First-principles data

rhombohedral lanthanum aluminate, under uniaxial strain of +2.25% in the [11-20] direction by PBE -> CBM effective mass 0.71 m_e
hcp Ru [P63/mmc], +1% biaxial strain in the (0001) plane, other dimensions held by GFN1-xTB (tight binding) -> energy difference ΔE with respect to the unstrained lattice 4.586 meV atom⁻¹, mean biaxial stress (tension positive) 4.861 GPa
MoReSe4 [P-6m2], at 1.5 GPa by r2SCAN+D3(BJ) -> density of states N(E) averaged over approximately E<sub>F</sub> ± 0.2 eV 0.591 states/eV per atom
WMoCo6 [P-6m2], -1% biaxial strain in the (0001) plane by PBEsol -> magnetic moment per atom 0.18 μB per atom
SnSb2Se2Te2, sheet, +0.8% uniaxial strain along a shortest lattice vector by r2SCAN (remark: doubtful) -> EA 4.30 eV
InAlP2 [P-4m2] by PW91 -> cell volume per atom 23.4 Å^3/atom
C54 TiSi2 [Fddd], +2.25% biaxial strain in the (001) plane by LDA -> density of states N(E) averaged over approximately E<sub>F</sub> ± 0.2 eV 0.375 states/eV per atom
L12 PdNi3 [Pm-3m] by MACE-MPA-0 (machine-learned potential) -> formation energy per atom 0.04 eV atom⁻¹
Dy<sub>3</sub>Zr<sub>7</sub>Cr<sub>3</sub>As<sub>3</sub> [P-62m] by PBE -> cell volume per atom 21.3 Å^3/atom
LiNbMoO<sub>6</sub> [R3] by PBE -> elastic constant C<sub>33</sub> 170.1 GPa, elastic constant C<sub>44</sub> 11.97 GPa, isotropic Poisson ratio (VRH) 0.332, v<sub>L</sub> (polycrystal) 4.595 km s⁻¹, aggregate shear-wave velocity V<sub>S</sub> 2.303 km s⁻¹, Debye temperature Θ<sub>D</sub> from the average sound velocity 333.6 K
GdNi<sub>5</sub> [P6/mmm], under uniaxial strain of -3% in the [11-20] direction by LDA+U -> density of states N(E) averaged over approximately E<sub>F</sub> ± 0.2 eV 1.126 states/eV per atom, spin polarization near the Fermi level 15.67 %, largest atomic spin magnetic moment 6.934 Bohr magnetons
SnSiS<sub>4</sub> [I-4] by PBEsol -> lowest Γ-point phonon frequency excluding acoustic modes (imaginary reported as negative) 87.75 cm^-1